When Fe6In2SnSb (P-6m2) (FM ordering) is calculated with r²SCAN, the density of states within about 0.4 eV of the Fermi level is 0.653 states/eV per atom, the spin polarisation near the Fermi level is -59.81 % and the largest spin moment on one atom is 2.919 μB. We ran GGA-PBEsol on Sc3As2Se (P63/mmc) (+3% uniaxial deformation along [0001]) and found that its density of states within about 0.4 eV of the Fermi level is 0.332 states/eV per atom, its energy relative to the unstrained cell is 6.772 meV/atom and its uniaxial stress, positive in tension is 3.624 GPa. When CuMoO4 (P4/nbm) is calculated with vdW-DF2, the density of states within about 0.4 eV of the Fermi level is 0.920 states/eV per atom and the largest spin moment on one atom is 0.001 μB. We ran GGA-PBEsol on La2CoO4 (Cmce) (spins ferromagnetic) and found that its density of states within about 0.4 eV of the Fermi level is 0.332 states/eV per atom, its spin polarisation near the Fermi level is -59.75 % and its largest spin moment on one atom is 1.458 μB. As measured, La2CoO4 (Cmce) has an ordered moment of 2.9 μB (for Co). When FeBiO4 (I41/a) (under an applied pressure of 1.5 GPa) is calculated with GGA-PBEsol, the density of states within about 0.4 eV of the Fermi level is 0.421 states/eV per atom, the spin polarisation near the Fermi level is 53.08 % and the largest spin moment on one atom is 2.156 μB. We ran LDA on Sc2NiIn8 (P4/mmm) and found that its density of states within about 0.4 eV of the Fermi level is 0.438 states/eV per atom. We ran HSE on Ti5Al4 (P63/mcm) and found that its density of states within about 0.4 eV of the Fermi level is 0.472 states/eV per atom. When Mo2ZnO4 (Fd-3m) (+0.75% uniaxial deformation along [110]) is calculated with GGA-PBEsol, the density of states within about 0.4 eV of the Fermi level is 0.492 states/eV per atom, the energy relative to the unstrained cell is 0.166 meV/atom and the uniaxial stress, positive in tension is 0.752 GPa.